Calculations on a single Sn adatom on Fe(100) with RPBE yield a closest Fe separation at the energetically most favourable adsorption site of 2.70 Å, a h_ad at the global-minimum site (zero at the clean surface's outermost atom) of 1.65 Å, a Bader partial charge at the energetically preferred site of -0.14 e and an absolute Hirshfeld spin moment of the adatom at its most stable site of 0.22 μ_B.